Calculated properties

Task: estimate the DD-PBE0 on HSE06 geometries result for a pair made of a substitutional F impurity at the O site and a substitutional Sc impurity at the Hf site in ferroelectric orthorhombic HfO₂ (charge +1, spin 1/2, on the O site with 3 Hf at a mean 2.10 Å, about C1 symmetry, nucleus: F with 1 Sc at 2.15 Å, 2 Hf at 2.24 to 2.26 Å and 1 O at 2.47 Å, part of the defect, 2.96 Å from the atom with the most spin) (remark: a lower, rearranged state exists; the electron may be partly the host's own).
Answer: isotropic ¹⁹F hyperfine coupling constant -2.37 MHz, ¹⁹F dipolar hyperfine coupling T (A∥ = A_iso + 2T) 1.85 MHz and atomic spin population (Voronoi partitioning) -0.001 electrons

Task: estimate the DD-PBE0 on HSE06 geometries result for a pair made of a substitutional F impurity at the C site and a substitutional P impurity at the C site in 4H-SiC (P6₃mc) (4H polytype, charge +1, spin 1/2, on the quasi-cubic site of C and the quasi-cubic site of C, about C1 symmetry, nucleus: F with 1 Si at 1.63 Å, part of the defect, 2.23 Å from the atom with the most spin).
Answer: isotropic ¹⁹F hyperfine coupling constant 506 MHz, ¹⁹F dipolar hyperfine coupling T (A∥ = A_iso + 2T) 49.2 MHz and atomic spin population (Voronoi partitioning) 0.060 electrons

Q: What does r2SCAN on HSE06 geometries give for a pair made of a substitutional F impurity at the O site and an interstitial H atom in theta-Al₂O₃ (C2/m) (charge +1, spin 1/2, on the O site with 3 Al at a mean 1.83 Å, about C1 symmetry, nucleus: F with 3 Al at 1.86 to 2.13 Å, part of the defect, 2.19 Å from the atom with the most spin) (remark: this charge is never the stable one; in a test radical the isotropic part was over 25% off the all-electron value)?
A: The isotropic ¹⁹F hyperfine coupling constant is 362 MHz and the ¹⁹F dipolar hyperfine coupling T (A∥ = A_iso + 2T) is 47.9 MHz.